DFT results

Q: What does DFT (PBE) give for BiGa2Sb (R3m)?
A: The volumetric mass density is 6.15 g/cm3, the decomposition energy (negative if stable) is 11 meV atom⁻¹, the cohesive energy is 2.69 eV/atom and the density of states at the Fermi level is 0.052 per eV per atom.

Q: What does DFT (PBE) give for BaTiO2F (P4/mmm)?
A: The volumetric mass density is 5.68 g/cm3, the decomposition energy (negative if stable) is 169 meV atom⁻¹, the cohesive energy is 5.97 eV/atom and the density of states at the Fermi level is 0.23 per eV per atom.

Task: estimate the r2SCAN+rVV10 result for SnGaCa (P63/mmc).
Answer: volumetric mass density 5.02 g/cm3, decomposition energy (negative if stable) -24 meV atom⁻¹, cohesive energy 3.52 eV/atom and density of states at the Fermi level 0.11 per eV per atom

Task: estimate the DFT (PBE) result for Na3Sr2Ir3O12 (P-62m).
Answer: volumetric mass density 6.33 g/cm3, decomposition energy (negative if stable) -25 meV atom⁻¹, cohesive energy 4.71 eV/atom and density of states at the Fermi level 0.38 per eV per atom